DFT results

crystal & case & method & remark & result \\
\hline
an adlayer of Cp on Si/Ti-terminated C54-TiSi2(131) (axes a < b < c) & 1.11 nm² cell & r2SCAN+rVV10//rev-vdW-DF2 & not checked against measurements; a forced packing, past saturation & mean formation energy per adsorbate (4.5 per nm², against CH4(g) and H2(g)) 6.09 eV; mean formation energy per adsorbate (5.4 per nm², against CH4(g) and H2(g)) 6.49 eV \\
non-crystalline In–Ga–Zn oxide with [In]:[Ga]:[Zn] = 2:2:1 & O atom (bonded to 1 In, 2 Ga and 1 Zn; 3.44 Å from the defect) at interstitial H (charge +1; as a hydroxyl; nearest metals Zn at 2.4 Å, In at 2.4 Å, Zn at 2.6 Å, Ga at 2.7 Å and Zn at 2.9 Å) & LAK on r2SCAN geometries & such values missed their lab check; a learned potential made the glass & quadrupole coupling C_Q of ¹⁷O -2.42 MHz \\
the gas-phase reaction Hf(CH3O)(MeCp)2(CH3) + cyclo[NHSiH2NHSiH2] → Hf(cyclo[NSiH2NHSiH2])(CH3O)(MeCp)2 + CH4 & second reactant: a molecular model of a silazane ring of two Si; surface modeled: silicon nitride & r2SCAN-D4//ωB97X-D3(BJ) & not checked against measurements; a structure keeps a stray imaginary mode & reaction enthalpy at 298 K -127.3 kJ/mol \\
amorphous Si$_3$N$_4$ with areal densities of 4.3 × 10¹⁴ NH$_2$/cm² and 4.3 × 10¹⁴ NH/cm² & C atom (in C6MoO6; bonded to O and Mo; 4.0 Å above the adsorbate-free surface's top heavy atom) of reacted Mo(CO)6 (turned into C6H2MoNO6 (with NH2 from the slab, on Si)), 0.86 nm⁻² coverage & r2SCAN ΔSCF on r2SCAN+rVV10 geometries & not checked against measurements; one small patch, and a learned potential made the glass; the surface is metastable, as it has a lower form; other products may be lower & core-level C 1s binding-energy shift (relative to C bonded to O and Mo in gaseous hexacarbonylmolybdenum) -2.99 eV; initial-state part of the C 1s shift (relative to C bonded to O and Mo in gaseous hexacarbonylmolybdenum) -1.98 eV; final-state (screening) part of the C 1s shift (relative to C bonded to O and Mo in gaseous hexacarbonylmolybdenum) -1.01 eV \\
gaseous SiOFBr⁺ & doublet, cation of: bromofluorooxosilicon & ωB97X-D3(BJ) & - & zero-point energy 0.203 eV \\
the reaction MoH2(EtCp)2* → MoH2(EtCp)* + (EtCp)* on Mo(110) & - & optB88-vdW//rev-vdW-DF2 & this method puts whole depositions too far uphill & reaction energy (each species adsorbed separately) -0.46 eV \\
gas-phase reaction e + SiHF$_2$Br → SiF$_2$Br + H⁺ + 2e & - & B2GP-PLYP-D3(BJ)//ωB97X-D3(BJ) & not checked against measurements & thermochemical threshold energy at 0 K 17.55 eV \\
bare (100) face of TiN & bis(cyclopentadienyl)dihydridomolybdenum adsorbed, 1.16 nm² of surface per supercell & optB88-vdW//r2SCAN+rVV10 & not checked against measurements; crowded by its periodic images; the adsorbed molecule has a nearly broken bond & molecular adsorption energy (negative if bound) -2.03 eV \\